First-principles data

[r2SCAN+rVV10 on rev-vdW-DF2 geometries] bare tetragonal SrTiO3(001), SrO-ended, ordered monolayer of the sulfonic acid C18H38O3S (R-SO3H → RSO3* + H*, R = octadecyl, H* on a surface anion), 2.2 molecules per nm², 2 per cell (remark: this kind of calculation missed its lab check; such changes were mostly too negative): ΔWF upon coating (vacuum-level offset, band bending not included) = 1.76 eV
[DD-PBE0 on HSE06 geometries] wurtzite ZnO (P63mc), Ni on Zn's site, charge 0, spin 1, about Cs symmetry, nucleus: O with 3 Zn at 1.96 to 1.97 Å and 1 Ni at 1.99 Å, 1.99 Å from the atom with the most spin: ¹⁷O NQCC = 1.19 MHz, Voronoi spin population of the atom = 0.033 electrons
[RPBE//rev-vdW-DF2] SiH3SiH2 adsorbed on Ru/Si-terminated CsCl-type RuSi(110) precovered with 16.5 Ru per nm², 0.97 nm² cell (remark: the same calculation in rev-vdW-DF2 missed its lab check on clean surfaces; the program warned about an electronic state; an adsorbed state may be short-lived; a bond is so stretched that an adsorbate may be little more than its pieces): shift in adsorption energy vs. the clean surface (positive if weaker) = -0.13 eV
[rev-vdW-DF2//r2SCAN+rVV10] initially bare Rh(100), after adsorbing 0.9 Br per nm², 1.15 nm² cell (remark: r2SCAN+rVV10 missed its lab check on level shifts): WF = 5.22 eV, ΔΦ relative to the unmodified surface = -0.16 eV
[DD-PBE0 on HSE06 geometries] monoclinic HfO2 (P21/c), Ca on Hf's site next to Ta on Hf's site, charge -2, spin 1/2, about C1 symmetry, nucleus: O with 1 Hf at 1.98 Å, 1 Ta at 1.99 Å and 1 Ca at 2.33 Å, 1.99 Å from the atom with the most spin (remark: the sign means little, as η is near 1): ¹⁷O NQCC = -1.90 MHz
[r2SCAN on r2SCAN+rVV10 geometries] 2H-MoSe2 (P63/mmc) with C on 2.08% of the Se sites (6.7×10²⁰ cm⁻³), bulk layered crystal, periodic array of neutral dopants, at the undoped r2SCAN+rVV10 lattice, no spin-orbit coupling (remark: not checked against measurements): vVB/vVB,0 after unfolding, at the one-hole-per-dopant energy = 0.73, fraction of spectral weight preserved in the unfolded valence band at the energy that one hole per impurity atom would reach = 86 %, share of the band on C in the valence band at the level that one hole per dopant would reach = 1.0 %, undoped-host share of the valence band on the replaced atom at the Fermi level for one hole per dopant = 0.5 %
[r2SCAN ΔSCF on r2SCAN+rVV10 geometries] bare m-ZrO₂(-111) surface, O atom (bonded to C, and to Zr of the surface; O-C 1.19 Å, O-surface Zr 2.37 Å) of intact adsorbed CoCp(CO)2, coverage 0.75 per nm² (remark: its lab check passed, but had no case like this): O 1s initial-state shift vs. the substrate line = 2.17 eV
[r²SCAN] w-GaN with 8.33% P on the anion sublattice, stress-free, Ga48P4N44 cell (remark: not checked against measurements): lattice parameter a = 3.239 angstrom, lattice constant c = 5.277 angstrom
[r²SCAN] Zr segregated to the coincidence interface between Mo(110) and Si-terminated 3C-SiC(111), substituting on the most compressed Mo site, one solute atom per 0.84 nm², matched at 6:5 surface cells, rotated by 19.5°, SiC strained by 2.3% and 0.2% (remark: not checked against measurements; an idealized interface, with no sites tried inside the SiC): ΔE_seg (bulk Mo substitutional reference, negative = exothermic segregation) = 0.15 eV
[HSE] hexagonal BN, Al_B–Si_B center, at the measured lattice, charge 0, spin 1/2, about C1 symmetry, nucleus: N with 3 B at 1.44 to 1.45 Å, 3.12 Å from the atom with the most spin: integrated p spin density inside the atomic PAW sphere = 0.028 electrons
[ωB97M-V/SMD//B3LYP-D4] intermediate in the aqueous cleavage of the Ti-N bond of Ti(OOH)(OH)2-NHTi(OH)3 (a cluster model of titanium nitride in peroxide) by H3PO4, 3 further explicit waters, etchant at 1 mol/L, a path on which the metal first binds the new group; at this point: with the bond whole and a new group other than water on the metal: Wiberg bond order between the central Ti and the leaving N = 0.59, IAO atomic charge at the Ti centre = 1.49 e, charge of the departing N atom in the intrinsic atomic orbital basis = -0.93 e
[HSE06 ΔSCF on r2SCAN geometries] hexagonal La₂O₃ (P-3m1, #164), Hf_La–Hf_La center, charge 0, on the O site with 4 La at 2.37 to 2.45 Å, atom: Hf with 6 O at 2.10 to 2.16 Å, part of the defect (remark: such values missed their lab check, which had only other elements; the frozen core may make Hf's shifts 10 to 20% too large): Hf 4f XPS chemical shift vs. Hf on the La site (q = +1) = -0.45 eV
[r²SCAN] Zn at the Ir Σ3 (112)[1-10] symmetric tilt GB (fcc), substituting for Ir 0.5 Å from the boundary plane, one solute atom per 0.72 nm² (remark: this method missed its lab check): ΔE_seg (bulk Ir substitutional reference, negative = exothermic segregation) = -0.10 eV
[r2SCAN molecular dynamics] initially clean Cu(111) with 1.5 I atoms added per nm², recoil ejection of CuI from the surface, kick along the outward normal to the group CuI as a whole with ligands that it shared with its neighbours, which has 9 Cu-Cu and 2 I-Cu bonds to the surface and whose Cu lies 2.22 Å below the highest atom, 0.66 nm² cell at 0 K, one trajectory after a recoil of 5.343 eV: CuI center-of-mass kinetic energy along the surface normal at 23.72 fs = 4.75 eV, CuI center-of-mass kinetic energy along the surface normal at 48.87 fs = 3.90 eV, CuI center-of-mass kinetic energy along the surface normal at 75.71 fs = 3.03 eV, CuI center-of-mass kinetic energy along the surface normal at 105.79 fs = 2.21 eV, CuI center-of-mass kinetic energy along the surface normal at 141.14 fs = 1.51 eV, CuI center-of-mass kinetic energy along the surface normal at 188.97 fs = 0.88 eV
[rev-vdW-DF2] Ti(CH3NCH2)(N(CH3)2) adsorbed on Al-terminated Al3Ti(110) precovered with 8.6 C per nm², 1.4 nm² cell (remark: the surface itself rearranges; the layer rearranges into a higher form than its reference, and a lower one may exist; the layer has a lower arrangement that the search missed; may include a further rebuilding of the surface): net Bader charge of the adsorbate = -0.57 e, ΔΦ_ads = -0.46 eV, highest-frequency harmonic mode of the adsorbate = 3026 1/cm
[DD-PBE0 on HSE06 geometries] Si, Ge_Si–Cuᵢ center, charge 0, spin 1/2, about C2v symmetry, nucleus: Si with 4 Si at 2.36 Å, 4.71 Å from the atom with the most spin, mean of 2 alike (remark: probably depends on the cell's size): Voronoi spin population of the atom = 0.004 electrons
[harmonic transition-state theory on optB88-vdW//rev-vdW-DF2] CH₃CHCH₂* → CH₂CHCH₂* + H* elementary reaction on Si-terminated PtSi ((011) facet, axes b < a < c) with an Si precoverage of 15.8 per nm², 1.58 nm² cell (remark: the same calculation in rev-vdW-DF2 missed its lab check on clean surfaces' barriers; the surface itself rearranges; the barrier may be too high, as the path starts above the reactants' lowest state; the search may have missed a lower arrangement of the layer): 200 °C forward rate constant, log10(k/s⁻¹) = -5.4, 300 °C forward rate constant, log10(k/s⁻¹) = -2.1, 400 °C forward rate constant, log10(k/s⁻¹) = 0.3
[HSE06 on r2SCAN geometries] amorphous oxide of In and Zn in the atomic ratio 1:5, H atom (neighbours Zn at 1.69 Å (which has 3 O), Zn at 1.76 Å (4 O); nearest O at 2.41 and 2.55 Å) at an O vacancy with one H 2.7 Å away (charge 0; as H on metal; the missing O was bonded to 1 In and 2 Zn; the metals nearest to the vacant site are In at 1.7 Å, Zn at 2.2 Å, Zn at 2.5 Å, Zn at 2.6 Å and Zn at 3.1 Å) (remark: a learned potential made the glass; this form is never the stable one in HSE06): s-projected atomic spin population (PAW sphere) = 0.015 electrons
[RPBE//r2SCAN+rVV10] clean β2(2×4)-reconstructed InAs(001), reaction InCH3(g) → InCH3* (adsorption of a growth species), 2.96 nm² cell (remark: not checked against measurements): adsorption energy (negative values indicate binding) = -1.01 eV
[RPBE//rev-vdW-DF2] HfF₂ + H → HfF + HF reaction with all species adsorbed on Hf/N-terminated HfN(100) (remark: freeing the products takes more than this barrier; the path's real top is probably higher; only an estimate, as no saddle converged; a reactant or product has no intact minimum): activation energy relative to the separately adsorbed reactants = 3.08 eV
[transition-state theory with Eckart tunneling on ωB97M-V//ωB97X-D3(BJ)] gas-phase reaction Ru(C2H5)Cp(CO)2 + SiCl(OSiH3)3 → RuCpCl(CO)2 + Si(OSiH3)3(CH2CH3), second reactant: a molecular model of a chloride; surface modeled: silica (remark: not checked against measurements): log10 of the ratio of reaction rate to collision rate at 100 °C in the high-pressure limit = -31.3, log10 of the ratio of reaction rate to collision rate at 200 °C in the high-pressure limit = -26.4, log10 of the ratio of reaction rate to collision rate at 300 °C in the high-pressure limit = -23.1, log10 of the ratio of reaction rate to collision rate at 400 °C in the high-pressure limit = -20.8
[r²SCAN] Ru (P6₃/mmc, #194), interstitial O paired with Al substituting for Ru, 96-site supercell, 3.15 Å apart, sharing 2 host neighbours, O beside 4 Ru: nearest O–Ru separation = 1.88 angstrom
[r2SCAN ΔSCF on r2SCAN+rVV10 geometries] pristine GaN (10-10) facet, surface Ga atom (bonded to 3 N, and to O of the adsorbate; level with the adsorbate-free surface's top heavy atom) beside intact adsorbed O2, coverage 1.01 per nm² (remark: its lab check passed, but had no case like this; its calibration, in a metal, may not carry over): EB(Ga 2p3/2) (adsorbate-free surface E_vac = 0, calibrated to one experimental line) = 1122.04 eV
[DFT-LDA] two-layer PtSSe on PtS₂ heterostructure in the AbC AcB stacking, with S-Pt-Se sequence from the bottom in the top layer, sites lettered from the bottom, anions in capitals, strained to a common lattice (remark: not checked against measurements): interlayer spacing d (between the facing atomic planes) = 2.576 angstrom, electrostatic potential of the top vacuum region relative to the bottom one = 791.5 mV, interlayer C-mode frequency (rigid-layer approximation) = 22.4 1/cm, rigid-layer compressional mode frequency = 34.1 1/cm